Calculated properties

Nitrogen replacing oxygen neighboring carbon replacing oxygen in HfO2 (space group #29) (charge 0, spin 1/2, on the O site with 4 Hf at a mean 2.18 Å and the O site with 4 Hf at a mean 2.18 Å, about C1 symmetry, nucleus: Hf with 6 O at 2.03 to 2.38 Å and 1 C at 2.57 Å, 2.57 Å from the atom with the most spin) was studied in PBEsol on HSE06 geometries (remark: the electron may be partly the host's own; the isotropic part lacks core polarization), where its Hf-177 isotropic HFCC equals 31.9 MHz and its ¹⁷⁷Hf anisotropic hyperfine parameter b (A∥ = a + 2b) equals 6.21 MHz.
Within PBEsol on HSE06 geometries, interstitial hydrogen neighboring tungsten replacing hafnium in HfZrO4 (space group #7) (polar orthorhombic phase, Hf and Zr in alternate (001) planes, charge 0, spin 1/2, about C1 symmetry, nucleus: Hf with 7 O at 2.04 to 2.28 Å, 3.82 Å from the atom with the most spin) (remark: hardly checked against measurements for such a metal; the isotropic part lacks core polarization) is found to have a Hf-177 isotropic HFCC of 8.43 MHz and a ¹⁷⁷Hf anisotropic hyperfine parameter b (A∥ = a + 2b) of 0.58 MHz.